Simulation summary

formula; case; functional; remark; result
monolayer GaSe-type AlSe on a polar monolayer of CuInP2Se6; √3×√3 on 1×1 cells, rotated by 30°, the polar layer strained to fit, the polar layer's dipole away from GaSe-type AlSe, which lies on its side without the Cu; optB86b-vdW; not checked against measurements; "E_VBM − E_vac (top side) -5.857 eV; conduction band edge Ec relative to the vacuum level on the upper side -4.957 eV"
vdW heterojunction of 1L CdCl2 on 1L GaSe with antiparallel AbbA-BaC stacking order; atomic planes listed from the bottom, A/B/C for anions, layers strained to share one in-plane unit cell; HSE06 on r2SCAN+rVV10 geometries; not checked against measurements; "VBM energy at 0.21 of the way from Γ to K, with the vacuum level above the slab set to zero -6.235 eV; layer-projected weight of the valence band maximum (VBM) on layer 1 from the bottom 97 %; layer-projected weight of the valence band maximum (VBM) on layer 2 from the bottom 3 %; EC(Γ) − E_vac,top -3.579 eV; wavefunction weight on layer 1 from the bottom at the conduction band edge Ec 58 %; wavefunction weight on layer 2 from the bottom at the conduction band edge Ec 42 %"
untwisted (0°) GaS bilayer with AbbA BccB interlayer registry; out-of-plane pressure of 2 GPa, stacking labeled bottom to top, anions in uppercase; DFT (LDA); not checked against measurements; "E_VBM − E_vac (top side) -5.928 eV; conduction band edge Ec relative to the vacuum level on the upper side -4.152 eV"
a bilayer of α-In2Se3-type Al2Te3 (fourfold side down) on α-In2Se3-type Al2Te3 (fourfold side up) in AcBbA BcCaB stacking; sites lettered from the bottom, anions in capitals; rev-vdW-DF2; not checked against measurements; "E_VBM − E_vac (top side) -5.702 eV; conduction band edge Ec relative to the vacuum level on the upper side -4.951 eV"
AbbA–BccB–CbbC–BccB-stacked 4L GaSe; bottom-up stacking notation, uppercase anions; rev-vdW-DF2; not checked against measurements; "E_VBM − E_vac (top side) -5.450 eV; conduction band edge Ec relative to the vacuum level on the upper side -4.408 eV"
1L InS (GaSe type) on polar 1L Ga2Se3 (α-In2Se3 type); 1×1 over 1×1 cells, lattice matched by straining the polar layer, polar layer's dipole directed away from GaSe-type InS at its sixfold side; rev-vdW-DF2; not checked against measurements; "E_VBM − E_vac (top side) -6.273 eV; conduction band edge Ec relative to the vacuum level on the upper side -5.458 eV"
CdI2-type ZnBr2 on PtSe2 in antiparallel AbC AcB stacking; atomic planes listed from the bottom, A/B/C for anions, layers strained to share one in-plane unit cell; rev-vdW-DF2; not checked against measurements; "E_VBM − E_vac (top side) -5.657 eV; conduction band edge Ec relative to the vacuum level on the upper side -4.314 eV"
a bilayer of PtSSe (S-Pt-Se from the bottom) on HfS2 in AbC BaC stacking; sites lettered from the bottom, anions in capitals, strained to a common lattice; optB86b-vdW; not checked against measurements; "E_VBM − E_vac (top side) -5.552 eV; conduction band edge Ec relative to the vacuum level on the upper side -4.793 eV"
H-WTe2 monolayer on a polar monolayer of CuInP2S6; √3×√3 on 1×1 cells, rotated by 30°, the polar layer strained to fit, the polar layer's dipole away from H-WTe2, which lies on its side without the Cu; rev-vdW-DF2; not checked against measurements; "E_VBM − E_vac (top side) -4.923 eV; conduction band edge Ec relative to the vacuum level on the upper side -4.664 eV"
SnSSe stacked AbC AcB on a HfSe2 layer, its S side down and Se side up (S-Sn-Se); atomic planes listed from the bottom, A/B/C for anions, layers strained to share one in-plane unit cell; rev-vdW-DF2 with spin-orbit coupling; "not checked against measurements; rough, as the gap is nearly or fully closed"; "valence band edge Ev at the zone centre relative to the vacuum above the top surface -5.326 eV; layer-projected weight of the valence band maximum (VBM) on layer 1 from the bottom 100 %; layer-projected weight of the valence band maximum (VBM) on layer 2 from the bottom 0.00 %; EC(M) − E_vac,top -5.317 eV; wavefunction weight on layer 1 from the bottom at the conduction band edge Ec 2 %; wavefunction weight on layer 2 from the bottom at the conduction band edge Ec 98 %"
HfSSe (Se-Hf-S from the bottom) on SnS2 bilayer with the SnS2 layer on AbC and the HfSSe layer on BcA sites; atomic planes listed from the bottom, A/B/C for anions, layers strained to share one in-plane unit cell; optB86b-vdW; not checked against measurements; "E_VBM − E_vac (top side) -5.854 eV; conduction band edge Ec relative to the vacuum level on the upper side -5.346 eV"
a bilayer of HfSSe (S-Hf-Se from the bottom) on HfS2 in AbC BaC stacking; sites lettered from the bottom, anions in capitals, strained to a common lattice; rev-vdW-DF2; not checked against measurements; "E_VBM − E_vac (top side) -5.838 eV; conduction band edge Ec relative to the vacuum level on the upper side -5.343 eV"
bilayer of H-MoSeTe (Se-Mo-Te from the bottom) in AbA CbC stacking; bottom-up stacking notation, uppercase anions; rev-vdW-DF2 with spin-orbit coupling; not checked against measurements; "vacuum-aligned VBM at K (upper-side vacuum) -4.358 eV; layer-projected weight of the valence band maximum (VBM) on layer 1 from the bottom 99 %; layer-projected weight of the valence band maximum (VBM) on layer 2 from the bottom 1 %; EC(K) − E_vac,top -3.651 eV; wavefunction weight on layer 1 from the bottom at the conduction band edge Ec 0.00 %; wavefunction weight on layer 2 from the bottom at the conduction band edge Ec 100 %"
bilayer of GaSe-type GaInS2 (S-Ga-In-S from the bottom) on SnSe2 in AbC AccA stacking; atomic planes listed from the bottom, A/B/C for anions, layers strained to share one in-plane unit cell; r2SCAN+rVV10; not checked against measurements; "VBM with respect to the top-side vacuum level (at 0.24 of the way from Γ to M) -6.518 eV; layer-projected weight of the valence band maximum (VBM) on layer 1 from the bottom 100 %; layer-projected weight of the valence band maximum (VBM) on layer 2 from the bottom 0.00 %; EC(M) − E_vac,top -5.476 eV; wavefunction weight on layer 1 from the bottom at the conduction band edge Ec 97 %; wavefunction weight on layer 2 from the bottom at the conduction band edge Ec 3 %"
a bilayer of GaSe-type GaInS2 (S-In-Ga-S from the bottom) on PtSe2 in AbC AbbA stacking; sites lettered from the bottom, anions in capitals, strained to a common lattice; optB86b-vdW; not checked against measurements; "E_VBM − E_vac (top side) -5.321 eV; conduction band edge Ec relative to the vacuum level on the upper side -4.287 eV"
6-layer stack of BN in Ab Bc Ca Ab Bc Ab stacking; bottom-up stacking notation, uppercase anions; DFT (LDA); not checked against measurements; "E_VBM − E_vac (top side) -5.694 eV; conduction band edge Ec relative to the vacuum level on the upper side -1.991 eV"
bilayer of GaSe-type In2SeTe (Se-In-In-Te from the bottom) in AbbA CaaC stacking; bottom-up stacking notation, uppercase anions; rev-vdW-DF2; not checked against measurements; "E_VBM − E_vac (top side) -5.275 eV; conduction band edge Ec relative to the vacuum level on the upper side -4.555 eV"
single-layer NbOI2-type TaOClBr in which Cl and Br occupy alternate bridge sites and each short metal pair straddles a bridging Cl; relaxed from a polar start; DFT-PBEsol; "not checked against measurements; it has no polar well"; "E_VBM − E_vac (top side) -5.568 eV; conduction band edge Ec relative to the vacuum level on the upper side -4.751 eV"
monolayer AlGaTe3 in the α-In2Se3 structure with atomic sequence Te–Al–Te–Ga–Te from bottom to top; polar form = fourfold metal below, reversed form = fourfold metal above, evaluated at the polar form's lattice; DFT-PBEsol; "not checked against measurements; the polar form is unstable"; "E_VBM − E_vac (top side) -4.371 eV; conduction band edge Ec relative to the vacuum level on the upper side -3.720 eV"
bilayer of MoSiGeN4 (N-Si-N-Mo-N-Ge-N from the bottom) on MoSi2N4 in AbBcBbA BaAcAaB stacking; atomic planes listed from the bottom, A/B/C for anions, layers strained to share one in-plane unit cell; rev-vdW-DF2; not checked against measurements; "E_VBM − E_vac (top side) -6.017 eV; conduction band edge Ec relative to the vacuum level on the upper side -4.514 eV"
PtSSe (Se-Pt-S from the bottom) on PtS2 bilayer with the PtS2 layer on AbC and the PtSSe layer on BcA sites; atomic planes listed from the bottom, A/B/C for anions, layers strained to share one in-plane unit cell; rev-vdW-DF2; not checked against measurements; "E_VBM − E_vac (top side) -6.444 eV; conduction band edge Ec relative to the vacuum level on the upper side -5.435 eV"
bilayer of SnSSe (S-Sn-Se from the bottom) in AbC BcA stacking; bottom-up stacking notation, uppercase anions; r2SCAN+rVV10; not checked against measurements; "valence band edge Ev at the zone centre relative to the vacuum above the top surface -6.109 eV; layer-projected weight of the valence band maximum (VBM) on layer 1 from the bottom 100 %; layer-projected weight of the valence band maximum (VBM) on layer 2 from the bottom 0.00 %; EC(M) − E_vac,top -5.186 eV; wavefunction weight on layer 1 from the bottom at the conduction band edge Ec 20 %; wavefunction weight on layer 2 from the bottom at the conduction band edge Ec 80 %"
vertical heterostructure of one HfSe2 monolayer on one polar α-In2Se3-type In2Te3 monolayer; commensurate 2×2/√3×√3 heterobilayer, twist angle 30°, strain applied to the polar layer, whose dipole points at HfSe2 on its 4-fold coordinated face; optB86b-vdW; "not checked against measurements; rough, as the gap is nearly or fully closed"; "E_VBM − E_vac (top side) -5.151 eV; conduction band edge Ec relative to the vacuum level on the upper side -5.153 eV"
monolayer AlSe (GaSe type) on monolayer PtSe2, antiparallel-stacked, AbC AccA; atomic planes listed from the bottom, A/B/C for anions, layers strained to share one in-plane unit cell; rev-vdW-DF2 with spin-orbit coupling; not checked against measurements; "VBM energy at 0.25 of the way from Γ to K, with the vacuum level above the slab set to zero -5.344 eV; layer-projected weight of the valence band maximum (VBM) on layer 1 from the bottom 78 %; layer-projected weight of the valence band maximum (VBM) on layer 2 from the bottom 22 %; CB minimum w.r.t. the vacuum above the top surface (k at 0.48 of Γ→M) -4.271 eV; wavefunction weight on layer 1 from the bottom at the conduction band edge Ec 95 %; wavefunction weight on layer 2 from the bottom at the conduction band edge Ec 5 %"